Calculated properties

the ScNbSi (100) surface (P4/nmm) (film 9.6 angstroms in thickness) was studied in DFT (r2SCAN), where its density of electronic states g(E) within roughly 0.2 eV on either side of the Fermi level equals 1.054 states/eV per atom.

Within DFT (r2SCAN), Sc₄Ir₂Rh (R3̄m) is found to have a density of electronic states g(E) within roughly 0.2 eV on either side of the Fermi level of 0.561 states/eV per atom.

the RuPtNi₂ (110) surface (P4/mmm) (film 9.3 angstroms in thickness) was studied in DFT (r2SCAN), where its density of electronic states g(E) within roughly 0.2 eV on either side of the Fermi level equals 1.202 states/eV per atom.

Within hybrid DFT (HSE06), the MgPt₈ (110) surface (I4/mmm) (film 5.9 angstroms in thickness) is found to have a density of electronic states g(E) within roughly 0.2 eV on either side of the Fermi level of 0.646 states/eV per atom.

Within hybrid DFT (HSE06), the PtGaSi (100) surface (P4/nmm) (film 10.2 angstroms in thickness) (remark: doubtful) is found to have a density of electronic states g(E) within roughly 0.2 eV on either side of the Fermi level of 0.338 states/eV per atom.

A (101) film of YAuBi2 (about 8 Å thick ({112} on the underlying tetragonal axes)) was studied in DFT-PBEsol, where its density of electronic states g(E) within roughly 0.2 eV on either side of the Fermi level equals 0.495 states/eV per atom.

the V₃C₂ (010) surface (Cmcm) (film 13.9 angstroms in thickness) was studied in r2SCAN+rVV10, where its density of electronic states g(E) within roughly 0.2 eV on either side of the Fermi level equals 0.540 states/eV per atom.

Within DFT (LDA), the (311) face of awaruite (Ni₃Fe) (film 6.3 angstroms in thickness) is found to have a density of electronic states g(E) within roughly 0.2 eV on either side of the Fermi level of 1.093 states/eV per atom, a spin polarization near the Fermi level of -65.81 % and a largest local magnetic moment (spin contribution) of 3.086 μ_B.